Calculations on interstitial Cu in Dy2O3 (space group Ia-3) (with the pure elements as reservoirs) with r2SCAN with HSE06 band edges (remark: a lower state may be missing; the guest's 4f shell is frozen; not checked against measurements) yield a defect formation energy with EF halfway between the VBM and CBM of 2.18 eV and a stable charge state q at midgap EF of 1 e.
Calculations on Ta on In's site in InAl7N8 (space group Cm) (an ordered alloy, with the pure elements as reservoirs) with HSE06 (remark: a hybrid suits this metal reservoir poorly; not checked against measurements) yield a defect formation energy with EF halfway between the VBM and CBM of -1.99 eV, a stable charge state q at midgap EF of 2 e, a charge-state +2 formation energy (EF at the VB maximum) of -6.54 eV, a charge-state +1 formation energy (EF at the VB maximum) of -3.17 eV and a charge-state 0 formation energy (EF at the VB maximum) of 0.97 eV.
With HSE06, we obtain for Cl on C's site in C (space group Fd-3m) (with the pure elements as reservoirs) (remark: not checked against measurements) a defect formation energy with EF halfway between the VBM and CBM of 15.23 eV, a stable charge state q at midgap EF of 0.00 e, a charge-state +2 formation energy (EF at the VB maximum) of 11.26 eV, a charge-state +1 formation energy (EF at the VB maximum) of 12.66 eV, a charge-state 0 formation energy (EF at the VB maximum) of 15.23 eV and a charge-state -1 formation energy (EF at the VB maximum) of 19.08 eV.
Calculations on an Al_W center in 2H-WS₂ (chemical potentials referenced to the elemental phases) with rev-vdW-DF2 with HSE06 band edges (remark: a lower state may be missing; not checked against measurements) yield a defect formation energy with EF halfway between the VBM and CBM of 2.50 eV and a stable charge state q at midgap EF of -1 e.
With rev-vdW-DF2 with HSE06 band edges, we obtain for interstitial F in Si2CN4 (space group Aea2) (with the pure elements as reservoirs) (remark: a lower state may be missing; not checked against measurements) a defect formation energy with EF halfway between the VBM and CBM of -2.40 eV and a stable charge state q at midgap EF of -1 e.
With HSE06, we obtain for a Mgᵢ center in HfO₂ (space group Pca2₁) (chemical potentials referenced to the elemental phases) (remark: a lower state may be missing; not checked against measurements) a defect formation energy with EF halfway between the VBM and CBM of 1.05 eV, a stable charge state q at midgap EF of 2 e, a charge-state +2 formation energy (EF at the VB maximum) of -5.02 eV and a charge-state 0 formation energy (EF at the VB maximum) of 4.99 eV.
With rev-vdW-DF2 with HSE06 band edges, we obtain for a C_Te center in trigonal Te (space group P3₁21) (chemical potentials referenced to the elemental phases) (remark: an unsure finite-size correction; not checked against measurements) a defect formation energy with EF halfway between the VBM and CBM of 4.18 eV and a stable charge state q at midgap EF of -1 e.
With rev-vdW-DF2 with HSE06 band edges, we obtain for a Pt_Ga center in zinc-blende GaAs (space group F4̄3m) (chemical potentials referenced to the elemental phases) (remark: not checked against measurements) a defect formation energy with EF halfway between the VBM and CBM of 1.68 eV and a stable charge state q at midgap EF of 0.00 e.
Calculations on a Crᵢ center in In₄AsP₃ (space group P4̄3m) (ordered alloy, chemical potentials referenced to the elemental phases) with rev-vdW-DF2 with HSE06 band edges (remark: a lower state may be missing; not checked against measurements) yield a defect formation energy with EF halfway between the VBM and CBM of 1.62 eV and a stable charge state q at midgap EF of 1 e.
With r2SCAN with HSE06 band edges, we obtain for a Hᵢ center in hexagonal GaN (chemical potentials referenced to the elemental phases) (remark: not checked against measurements) a defect formation energy with EF halfway between the VBM and CBM of 1.01 eV and a stable charge state q at midgap EF of 1 e.
Calculations on a F_O center in B-Ta₂O₅ (space group C2/c) (site 8f (2 Ta, ⟨d⟩ = 1.92 Å), chemical potentials of the pure elements) with rev-vdW-DF2 with HSE06 band edges (remark: not checked against measurements) yield a defect formation energy with EF halfway between the VBM and CBM of -1.31 eV and a stable charge state q at midgap EF of 1 e.
With HSE06, we obtain for interstitial Au in α-GeTe (space group R3m) (with the pure elements as reservoirs) (remark: a lower state may be missing; not checked against measurements) a defect formation energy with EF halfway between the VBM and CBM of 1.39 eV, a stable charge state q at midgap EF of 1 e and a charge-state +1 formation energy (EF at the VB maximum) of 1.02 eV.